## the reaction Mo(C6H6)(CO)3* → Mo(cyclo[CCHCHCHCHCH])(CO)3* + H* on Mo(110) precovered with 9.1 NH per nm², 1.75 nm² cell
RPBE//rev-vdW-DF2 results
remark: the barrier may be too high, as the path starts above the reactants' lowest state; counts from the reactant's rearranged layer; the top may be too high, as its layer is in a higher form than the reactant's
apparent activation energy relative to the gas-phase reactant: 1.02 eV

## reaction Ru(dmbd)(CO)3* → Ru(dmbd)(CO)2* + CO* on Ru(10-15) precovered with 1.2 dmbd per nm², 1.69 nm² cell, dmbd: 2,3-dimethylbutadiene
r²SCAN+rVV10//rev-vdW-DF2 results
remark: the same calculation in rev-vdW-DF2 missed its lab check on clean surfaces' barriers; only an estimate, as no saddle converged
apparent activation energy relative to the gas-phase reactant: -4.51 eV

## CH3CH(CH3)OH* → CH3C(CH3)OH* + H* on Ir(111) already carrying 7.8 × 10¹⁴ CO/cm², 1.03 nm² cell
RPBE//rev-vdW-DF2 results
remark: the barrier may be too high, as the path starts above the reactants' lowest state; the layer rearranges into a higher form than its reference, and a lower one may exist; the barrier may be too low, as DFT didn't follow the whole path; any barrier to entering the layer is left out
apparent activation energy relative to the gas-phase reactant: 1.79 eV

## reaction RhCp(CO)2* → Rh(cyclo[CCHCHCHCH])(CO)2* + H* on Rh(211) precovered with 7.9 O per nm², 1.78 nm² cell
optB88-vdW//rev-vdW-DF2 results
remark: the same calculation in rev-vdW-DF2 missed its lab check on clean surfaces' barriers; the layer rearranges into a higher form than its reference, and a lower one may exist
apparent activation energy relative to the gas-phase reactant: -1.24 eV